Simulation summary

We ran r²SCAN+rVV10 on RbAgHfTeSeS (No. 11) and found that its n(Rb 4p) per atom summed over filled states is 6.0, its centroid of the occupied Rb 4p PDOS (EF = 0) is -12.11 eV, its n(Ag 4d) per atom summed over filled states is 9.8, its centroid of the occupied Ag 4d PDOS (EF = 0) is -5.08 eV, its n(Hf 5d) per atom summed over filled states is 2.7 and its n(Te 5s) per atom summed over filled states is 1.8. When C11H12O7S (No. 11) is calculated with r²SCAN+rVV10, the n(S 3p) per atom summed over filled states is 2.7 and the occupied S 3p band centre relative to the VBM is -3.88 eV. When Sc4PdZnGa2 (No. 166) is calculated with r²SCAN, the n(Sc 3d) per atom summed over filled states is 1.9, the centroid of the occupied Sc 3d PDOS (EF = 0) is -1.99 eV, the n(Pd 4d) per atom summed over filled states is 9.3, the centroid of the occupied Pd 4d PDOS (EF = 0) is -3.59 eV, the n(Zn 3d) per atom summed over filled states is 9.9 and the centroid of the occupied Zn 3d PDOS (EF = 0) is -7.51 eV. We ran r²SCAN on Ba3Pt4In4 (No. 71) and found that its n(In 5p) per atom summed over filled states is 2.2 and its centroid of the occupied In 5p PDOS (EF = 0) is -2.88 eV. When Rb4Np3O10 (No. 139) is calculated with r²SCAN+U, the n(Rb 4p) per atom summed over filled states is 5.9, the centroid of the occupied Rb 4p PDOS (EF = 0) is -10.95 eV, the n(Np 6d) per atom summed over filled states is 1.6, the centroid of the occupied Np 6d PDOS (EF = 0) is -4.63 eV, the n(Np 5f) per atom summed over filled states is 3.6 and the centroid of the occupied Np 5f PDOS (EF = 0) is -2.65 eV. When BaZnMnF7 (No. 14) is calculated with r²SCAN+U, the n(Ba 5p) per atom summed over filled states is 6.0, the occupied Ba 5p band centre relative to the VBM is -10.24 eV, the n(Zn 3d) per atom summed over filled states is 10, the occupied Zn 3d band centre relative to the VBM is -3.80 eV, the n(Mn 3d) per atom summed over filled states is 4.8 and the occupied Mn 3d band centre relative to the VBM is -3.70 eV. When CdBi2 (No. 58) is calculated with r²SCAN+rVV10, the n(Cd 4d) per atom summed over filled states is 10, the centroid of the occupied Cd 4d PDOS (EF = 0) is -9.12 eV, the n(Bi 6s) per atom summed over filled states is 1.9, the centroid of the occupied Bi 6s PDOS (EF = 0) is -10.88 eV, the n(Bi 6p) per atom summed over filled states is 3.5 and the centroid of the occupied Bi 6p PDOS (EF = 0) is -2.49 eV. When Hf6NiGa2 (No. 189) is calculated with r²SCAN, the n(Hf 5d) per atom summed over filled states is 3.0, the centroid of the occupied Hf 5d PDOS (EF = 0) is -1.66 eV, the n(Ni 3d) per atom summed over filled states is 8.7, the centroid of the occupied Ni 3d PDOS (EF = 0) is -2.78 eV, the n(Ga 4s) per atom summed over filled states is 1.1 and the centroid of the occupied Ga 4s PDOS (EF = 0) is -6.54 eV. When C12H11NO2S (No. 2) is calculated with r²SCAN+rVV10, the n(N 2p) per atom summed over filled states is 3.5, the occupied N 2p band centre relative to the VBM is -4.05 eV, the n(S 3p) per atom summed over filled states is 3.8 and the occupied S 3p band centre relative to the VBM is -3.73 eV. We ran r²SCAN+U on SrLa3Co2Ti2O12 (No. 21) and found that its n(Ti 3d) per atom summed over filled states is 1.9, its centroid of the occupied Ti 3d PDOS (EF = 0) is -4.19 eV, its n(O 2p) per atom summed over filled states is 5.0 and its centroid of the occupied O 2p PDOS (EF = 0) is -3.26 eV. We ran r²SCAN on Ti4GaAl5 (P4/m) and found that its n(Al 3p) per atom summed over filled states is 2.3 and its centroid of the occupied Al 3p PDOS (EF = 0) is -3.22 eV. We ran r²SCAN on Hf4Co3Ir (No. 166) and found that its n(Hf 5d) per atom summed over filled states is 3.1, its centroid of the occupied Hf 5d PDOS (EF = 0) is -2.84 eV, its n(Co 3d) per atom summed over filled states is 7.7, its centroid of the occupied Co 3d PDOS (EF = 0) is -2.57 eV, its n(Ir 5d) per atom summed over filled states is 7.9 and its centroid of the occupied Ir 5d PDOS (EF = 0) is -3.84 eV. We ran r²SCAN on NbMnNi14 (No. 123) and found that its n(Nb 4d) per atom summed over filled states is 4.4, its centroid of the occupied Nb 4d PDOS (EF = 0) is -3.60 eV, its n(Mn 3d) per atom summed over filled states is 5.6, its centroid of the occupied Mn 3d PDOS (EF = 0) is -2.77 eV, its n(Ni 3d) per atom summed over filled states is 8.8 and its centroid of the occupied Ni 3d PDOS (EF = 0) is -2.25 eV. When C10H16CuIN4Se2 (No. 15) is calculated with r²SCAN+rVV10, the n(C 2p) per atom summed over filled states is 2.7, the occupied C 2p band centre relative to the VBM is -6.44 eV, the n(Se 4p) per atom summed over filled states is 4.4, the occupied Se 4p band centre relative to the VBM is -2.53 eV, the n(I 5p) per atom summed over filled states is 5.6 and the occupied I 5p band centre relative to the VBM is -1.80 eV. When LaMgSi2 (No. 141) is calculated with r²SCAN, the n(La 5d) per atom summed over filled states is 2.4, the centroid of the occupied La 5d PDOS (EF = 0) is -2.45 eV, the n(La 4f) per atom summed over filled states is 0.2, the centroid of the occupied La 4f PDOS (EF = 0) is -1.61 eV, the n(Si 3p) per atom summed over filled states is 3.1 and the centroid of the occupied Si 3p PDOS (EF = 0) is -3.21 eV. We ran r²SCAN on Ba2Au4Ga3Sn (No. 115) and found that its n(Ba 5p) per atom summed over filled states is 6.0, its centroid of the occupied Ba 5p PDOS (EF = 0) is -13.64 eV, its n(Au 5d) per atom summed over filled states is 9.6, its centroid of the occupied Au 5d PDOS (EF = 0) is -4.93 eV, its n(Ga 4s) per atom summed over filled states is 1.5 and its centroid of the occupied Ga 4s PDOS (EF = 0) is -6.11 eV. We ran r²SCAN+rVV10 on Bi2Sn5S8 (No. 164) and found that its n(S 3p) per atom summed over filled states is 4.6 and its centroid of the occupied S 3p PDOS (EF = 0) is -3.74 eV. When C16H12BrN3S (No. 2) is calculated with r²SCAN+rVV10, the n(S 3p) per atom summed over filled states is 3.1, the occupied S 3p band centre relative to the VBM is -5.37 eV, the n(Br 4p) per atom summed over filled states is 5.0 and the occupied Br 4p band centre relative to the VBM is -3.88 eV. When Mo3Se4 (No. 148) is calculated with r²SCAN, the n(Mo 4d) per atom summed over filled states is 5.2, the centroid of the occupied Mo 4d PDOS (EF = 0) is -2.52 eV, the n(Se 4p) per atom summed over filled states is 4.3 and the centroid of the occupied Se 4p PDOS (EF = 0) is -3.18 eV. When SrLaRu2Si2 (No. 99) is calculated with r²SCAN, the n(Si 3p) per atom summed over filled states is 2.9 and the centroid of the occupied Si 3p PDOS (EF = 0) is -3.17 eV. When KCmSiSe4 (No. 4) is calculated with r²SCAN+rVV10, the n(Se 4p) per atom summed over filled states is 4.6 and the occupied Se 4p band centre relative to the VBM is -1.89 eV. When Ti4CuAlC2 (No. 187) is calculated with r²SCAN, the n(C 2p) per atom summed over filled states is 3.4 and the centroid of the occupied C 2p PDOS (EF = 0) is -3.46 eV. We ran r²SCAN on CsGa2P5O16 (No. 7) and found that its n(Cs 5p) per atom summed over filled states is 6.0, its occupied Cs 5p band centre relative to the VBM is -5.40 eV, its n(Ga 4s) per atom summed over filled states is 0.5, its occupied Ga 4s band centre relative to the VBM is -7.57 eV, its n(Ga 4p) per atom summed over filled states is 0.8 and its occupied Ga 4p band centre relative to the VBM is -5.38 eV. When RaAc2MnS5 (No. 140) is calculated with r²SCAN+rVV10, the n(Mn 3d) per atom summed over filled states is 5.4, the occupied Mn 3d band centre relative to the VBM is -2.45 eV, the n(Ac 6d) per atom summed over filled states is 1.8, the n(Ac 5f) per atom summed over filled states is 0.5, the occupied Ac 5f band centre relative to the VBM is -2.79 eV and the n(S 3p) per atom summed over filled states is 4.9. When C32H20CrF10O4P2 (No. 2) is calculated with r²SCAN+rVV10, the n(P 3p) per atom summed over filled states is 2.7, the occupied P 3p band centre relative to the VBM is -4.44 eV, the n(O 2p) per atom summed over filled states is 4.4, the occupied O 2p band centre relative to the VBM is -6.25 eV, the n(F 2p) per atom summed over filled states is 5.1 and the occupied F 2p band centre relative to the VBM is -6.89 eV. When Fe2Co3Pt3 (No. 47) is calculated with r²SCAN, the n(Fe 3d) per atom summed over filled states is 6.5, the centroid of the occupied Fe 3d PDOS (EF = 0) is -3.50 eV, the n(Co 3d) per atom summed over filled states is 7.7, the centroid of the occupied Co 3d PDOS (EF = 0) is -2.56 eV, the n(Pt 5d) per atom summed over filled states is 9.1 and the centroid of the occupied Pt 5d PDOS (EF = 0) is -3.83 eV. We ran r²SCAN on Y8RhCu2 (No. 12) and found that its n(Y 4d) per atom summed over filled states is 2.1, its centroid of the occupied Y 4d PDOS (EF = 0) is -1.39 eV, its n(Rh 4d) per atom summed over filled states is 8.4, its centroid of the occupied Rh 4d PDOS (EF = 0) is -2.62 eV, its n(Cu 3d) per atom summed over filled states is 9.6 and its centroid of the occupied Cu 3d PDOS (EF = 0) is -3.23 eV. We ran r²SCAN on YHgTl (No. 164) and found that its n(Tl 6p) per atom summed over filled states is 2.3 and its centroid of the occupied Tl 6p PDOS (EF = 0) is -3.00 eV. We ran r²SCAN on Bi3BO6 (No. 62) and found that its n(O 2p) per atom summed over filled states is 5.0 and its occupied O 2p band centre relative to the VBM is -3.26 eV. When Ti2Ni2Cu2InGa (P-4m2) is calculated with r²SCAN, the n(In 5s) per atom summed over filled states is 1.2, the centroid of the occupied In 5s PDOS (EF = 0) is -6.89 eV, the n(In 5p) per atom summed over filled states is 2.9, the centroid of the occupied In 5p PDOS (EF = 0) is -3.34 eV, the n(Ga 4s) per atom summed over filled states is 1.2 and the centroid of the occupied Ga 4s PDOS (EF = 0) is -7.53 eV. When Ta4FeGe (P4/mcc) is calculated with r²SCAN, the n(Ge 4p) per atom summed over filled states is 3.0 and the centroid of the occupied Ge 4p PDOS (EF = 0) is -4.28 eV. We ran r²SCAN+rVV10 on Hf4Te5S (C2/m) and found that its n(S 3p) per atom summed over filled states is 4.3 and its centroid of the occupied S 3p PDOS (EF = 0) is -6.85 eV.